| Formula | Space group | Method | Energy separation between the two highest valence bands [eV] |
|---|---|---|---|
| cesium silver vanadium selenide Cs$_{2}$AgVSe$_{4}$ | Fddd | r²SCAN+rVV10 | 0.00 |
| CrVO4-type InPO$_{4}$ | - | DFT-r2SCAN | 0.30 |
| KSnSO$_{4}$F | P-1 | DFT-r2SCAN | 0.97 |
| K$_{2}$GeSeS$_{2}$ | P-1 | r²SCAN+rVV10 | 0.00 |
| thallium barium lanthanum selenide TlBa$_{2}$LaSe$_{4}$ | P2/m | r²SCAN+rVV10 | 0.82 |
| rubidium scandium oxide Rb$_{3}$ScO$_{3}$ | C2/m | DFT-r2SCAN | 0.01 |
| potassium silver magnesium sulfide KAgMgS$_{2}$ | P2/c | r²SCAN+rVV10 | 0.55 |
| C$_{10}$H$_{11}$ClO$_{3}$ | Cc | r²SCAN+rVV10 | 0.00 |
| S | Cc | r²SCAN+rVV10 | 0.00 |
| AlBiGeO$_{5}$ | C2/c | DFT-r2SCAN | 0.26 |
| bismuth oxide Bi$_{4}$O$_{7}$ | P-1 | DFT-r2SCAN | 0.01 |
| platinum selenide PtSe$_{2}$ | R-3m | r²SCAN+rVV10 | 0.49 |
| SrYAuSe3 | P21/m | r²SCAN+rVV10 | 0.55 |
| C$_{9}$H$_{12}$N$_{2}$O$_{4}$ | P2$_{1}$ | r²SCAN+rVV10 | 0.00 |
| lanthanum bismuth sulfide LaBiS$_{3}$ | P2$_{1}$/c | r²SCAN+rVV10 | 0.01 |
| RbTeS3 | P-1 | r²SCAN+rVV10 | 0.13 |